Sn2Ni2Nd(1 0 3) surface (P4/nmm, tetragonal) (non-spin-polarized) was studied in r²SCAN, where its E_vac − E_F equals 4.07 eV.
GeAs (C2/m, monoclinic) was studied in r²SCAN, where its optical dielectric constant calculated with r2SCAN equals 17.14.
Ag2InBSe4 (I-4) was studied in derived from a search for surface states (r2SCAN), where its fraction of the bulk semilocal band gap retained at the surface equals 100 %.
A neutral vacant yttrium site in YLa (R3m, rhombohedral) was studied in r²SCAN, where its net magnetic moment of the vacancy supercell relative to the pristine supercell equals 0.07 μB.
La4Te2I3 (P-3m1) was studied in r2SCAN+rVV10, where its net magnetic moment μ equals 0.00 Bohr magnetons per atom.
A zinc interstitial defect in BeMgTe2 (I-42d, tetragonal) was studied in the study of a defect (r2SCAN+rVV10, against HSE06's band edges), where its mid-gap defect formation energy in the most favourable chemical-potential limit equals 2.45 eV and its interstitial formation energy at mid-gap (elemental reference) equals 2.31 eV.
Within r²SCAN, Zr4ScN4(0 0 1) surface (I4/m, tetragonal) is found to have a γ_surf of 1.54 J/m2.
Within DD-RSH-CAM, Li2BeSiO4 (C2221) is found to have a calculated band gap E_g of 10.28 eV.
Within r2SCAN+U, BiNiO(AsO4) (P21/c) is found to have a heat of formation of -1.45 eV/atom.
Mo3VB4 (Amm2, orthorhombic) was studied in r²SCAN, where its net magnetic moment μ equals 0.00 Bohr magnetons per atom.
Within r²SCAN, InAg5Ca(1 1 1) surface (Pnma, orthorhombic) is found to have a γ_surf of 0.85 J/m2.
Within r²SCAN, the (121) surface of ErNiIr (Imma) (no spin) is found to have a γ_surf of 2.00 J/m2.
Within r2SCAN+rVV10, BiSb2Te4 (R-3m) is found to have a density ρ of 6.96 g/cm³, an energy above the convex hull of competing phases of 78 meV atom⁻¹, a cohesive energy (E_coh) of 2.69 eV/atom and a D(E_F) of 0.49 per eV per atom.
Within r2SCAN+U, GaMn7Na32O32 (P1, triclinic) (remark: the magnetic order is undecided) is found to have a net magnetic moment μ of 0.28 Bohr magnetons per atom.
La3CoSn7 (Amm2) was studied in r2SCAN+rVV10, where its elongation ratio of the Wulff shape equals 1.03, its equilibrium morphology flatness equals 1.058, its relative area of the most exposed facet family in the Wulff construction equals 27 %, its weighted surface energy γ̄ (Wulff shape) equals 0.99 J/m2, its energy of formation of a 5 nm nanocrystal equals -0.435 eV/atom and its Wulff shape sphericity Ψ equals 0.95.
Within r2SCANh, Ta8Zn7MgO28 (C2, monoclinic) is found to have a net magnetic moment μ of 0.00 Bohr magnetons per atom.
Sc2TiO5 (Cmcm) was studied in r²SCAN, where its STH binding energy equals 0.58 eV and its depth of the in-gap state of the self-trapped hole equals 1.93 eV.
Within G0W0 from r2SCAN (with r2SCAN's spin-orbit coupling added), CsI3 (Pnma, orthorhombic) is found to have a minimum vertical band gap from one-shot GW with spin-orbit coupling of 3.40 eV and a calculated energy of the minimum direct gap above E_g in G₀W₀ with SO coupling of 0.00 eV.
Ir2FeU(1 1 1) surface (P4/mmm, tetragonal) was studied in r²SCAN, where its ΔE_ads of undissociated H2O at the r²SCAN level equals -0.82 eV.
Within PBEsol+U+V (U and V by linear response), V2Al4O9 (P-3c1, trigonal) (element: V) is found to have a PBEsol+U+V max. site moment of 1.54 μB.
Ta2BaRb2O7 (I4/mmm, tetragonal) was studied in LDA, where its compression modulus equals 114 GPa.
Within r2SCAN+rVV10, Gd2Ni2Sn (Immm) is found to have a calculated band gap E_g of 0.00 eV.
Bi3InO6 (Ia-3) was studied in G0W0 from r2SCAN, where its calculated QP gap at the G0W0 level equals 3.57 eV.
Within r²SCAN, a neutral vacant zinc site in ordered Cd0.8Zn0.2S (R3m, rhombohedral) is found to have a net magnetic moment of the vacancy supercell relative to the pristine supercell of 0.00 μB.